First-principles data

[DFT (r2SCAN)] K1 Na1 S4 Sc1 Y1 (space group No. 10): cell volume per atom = 23 Å³ per atom
[DFT (r2SCAN)] Al4 As1 S3 (space group No. 139), +1.2% [001] uniaxial strain: cell volume per atom = 17 Å³ per atom
[DFT-PBEsol] Be1 Cd1 Ge2 P4 (space group No. 82): cell volume per atom = 20 Å³ per atom
[AM05] CsNaHgO2 (space group I4mm): cell volume per atom = 24 Å³ per atom
[DFT (r2SCAN)] ordered ZnS₀.₅Te₀.₅ (space group No. 160): cell volume per atom = 24 Å³ per atom
[DFT (LDA)] AlInGaBAs4 (space group Pm), at 6 GPa: cell volume per atom = 19 Å³ per atom
[DFT-PBEsol] Ru3 Si4 W1 (space group No. 146): cell volume per atom = 13 Å³ per atom
[DFT (r2SCAN)] Hf3 N1 Zr1 (space group No. 221): cell volume per atom = 18 Å³ per atom
[DFT-PBEsol] Sn2Ge2Te3Se5 (space group P1): cell volume per atom = 31 Å³ per atom
[DFT-PBEsol] As2 Ca1 Cr2 (space group No. 164) (remark: not the ground state): cell volume per atom = 20 Å³ per atom
[HSE03] Ga2 La4 O1 (space group No. 139): cell volume per atom = 28 Å³ per atom
[DFT-PBEsol] MgAuZn2 (space group I4/mmm): cell volume per atom = 15 Å³ per atom
[DFT (LDA)] Nb5 Pd1 (space group No. 65): cell volume per atom = 17 Å³ per atom
[optB88-vdW] Os2 P2 Y1 (space group No. 139): cell volume per atom = 16 Å³ per atom
[DFT-PBEsol] ScSbO4 (space group I41/a): cell volume per atom = 11 Å³ per atom
[PET-OMAD-S (machine-learned potential)] CdInPSe (space group R3m): cell volume per atom = 27 Å³ per atom
[SCAN] Ba3 Mg1 O1 (space group No. 221), (001) plane strained biaxially by +2%: cell volume per atom = 35 Å³ per atom
[AM05] Al2 Sc1 Si2 (space group No. 164): cell volume per atom = 18 Å³ per atom
[HISS] L11 PtAg (space group R-3m): cell volume per atom = 16 Å³ per atom
[PET-OMat-S (machine-learned potential)] SiGeO4 (space group Cc), +1.6% biaxial strain in the (001) plane: cell volume per atom = 17 Å³ per atom
[PBE0+SOC] N3 Sc1 Y2 (space group No. 71): cell volume per atom = 13 Å³ per atom
[HISS] Ag1 Cu1 Ge1 S4 Zn1 (space group No. 82): cell volume per atom = 20 Å³ per atom
[rVV10] GaSCl (space group P21/m): cell volume per atom = 24 Å³ per atom
[DFT-PBEsol] Mg2 Si2 Y1 (space group No. 123), (001) plane strained biaxially by +0.8%: cell volume per atom = 20 Å³ per atom